First-principles data

crystal; symmetry; system; theory; E_vac − E_F [eV]
Y3Ir2AgIn3; P-62m; (10-10) surface, 6.6 Å film; PBEsol; 3.3
Sc₃Zn₄Si₂(101̄0) slab; P6̄2m, #189; slab thickness = 5.6 Å; LDA; 3.3